Calculated properties

crystal & method & remark & 300 K min. thermal conductivity (Cahill-Pohl) [W/m-K] & high-temperature amorphous limit of thermal conductivity (Cahill–Pohl) [W/m-K] & longitudinal sound velocity [km/s] & shear wave speed [km/s] \\
\hline
amorphous Sn65Zn22W13 oxide & r2SCAN+rVV10 & a learned potential made the glass & 0.91 & 1.0 & 4.83 & 2.56 \\
non-crystalline 94.7HfO$_{2}$–5.3Al$_{2}$O$_{3}$ (mol%) & r2SCAN+rVV10 & a learned potential made the glass & 0.93 & 1.0 & 4.78 & 2.52 \\
non-crystalline 44.7SiO$_{2}$–19.9Al$_{2}$O$_{3}$–31.1TiO$_{2}$–4.3P$_{2}$O$_{5}$ (mol%) & r2SCAN+rVV10 & a learned potential made the glass & 1.1 & 1.3 & 6.11 & 3.46 \\
non-crystalline As$_{39}$Ge$_{9}$Se$_{52}$ & r2SCAN+rVV10 & a learned potential made the glass; its conductivities tend to be high & 0.28 & 0.28 & 2.30 & 1.23 \\
non-crystalline SiO$_{0.633}$N$_{0.911}$ & r2SCAN+rVV10 & a learned potential made the glass & 1.4 & 2.0 & 8.57 & 5.00 \\
amorphous Si93H7 at 2.303 g/cm³ & r2SCAN+rVV10 & a learned potential made the glass & 1.1 & 1.3 & 7.65 & 4.39 \\
amorphous Si43La24Nb19Bi14 oxide & r2SCAN+rVV10 & a learned potential made the glass & 0.76 & 0.83 & 4.28 & 2.32 \\
amorphous As21Ge21S58 & r2SCAN+rVV10 & a learned potential made the glass; its conductivities tend to be high & 0.35 & 0.36 & 2.75 & 1.54 \\
non-crystalline Ge$_{13}$S$_{49}$Se$_{27}$Te$_{11}$ & r2SCAN+rVV10 & a learned potential made the glass; its conductivities tend to be high & 0.27 & 0.27 & 2.23 & 1.22 \\
non-crystalline 58.3SiO$_{2}$–37.5MgO–4.2Al$_{2}$O$_{3}$ (mol%) & r2SCAN+rVV10 & a learned potential made the glass & 1.2 & 1.4 & 6.41 & 3.59 \\
amorphous Si60C40 at 2.644 g/cm³ & r2SCAN+rVV10 & a learned potential made the glass & 1.5 & 2.1 & 9.41 & 5.94 \\
non-crystalline Ge$_{28}$Sb$_{7}$Si$_{6}$Te$_{59}$ & r2SCAN+rVV10 & a learned potential made the glass; its conductivities tend to be high & 0.26 & 0.27 & 2.36 & 1.29 \\
non-crystalline 32.8GeO$_{2}$–30.5SnO$_{2}$–13In$_{2}$O$_{3}$–23.7ZnO (mol%) & r2SCAN+rVV10 & a learned potential made the glass & 0.92 & 1.0 & 4.97 & 2.53 \\
non-crystalline 65SiO$_{2}$–35SrO (mol%) & r2SCAN+rVV10 & a learned potential made the glass & 0.87 & 0.96 & 4.92 & 2.71 \\
non-crystalline 63HfO$_{2}$–26.7La$_{2}$O$_{3}$–10.3Ta$_{2}$O$_{5}$ (mol%) & r2SCAN+rVV10 & a learned potential made the glass & 0.79 & 0.85 & 4.47 & 2.25 \\
non-crystalline Ge$_{30}$Se$_{42}$Te$_{28}$ & r2SCAN+rVV10 & a learned potential made the glass; its conductivities tend to be high & 0.25 & 0.25 & 2.19 & 1.20 \\